formula	theory	CBO (GaAs − AlAs) [eV]	VBO (AlAs − GaAs) [eV]	calculated bandgap of AlAs [eV]	calculated bandgap of GaAs [eV]	measured
aluminum arsenide/gallium arsenide heterojunction, pseudomorphic on GaAs(001)	HSE06 + SOC	-0.080	-0.587	1.971	1.304	the interface of AlAs with GaAs: valence band offset = 0.45 eV (in size, p-p heterojunction, charge transfer, 2D hole gas density); the interface of GaAs with AlAs: conduction band offset = 0.29 eV (AlAs's edge is the higher, 300 K)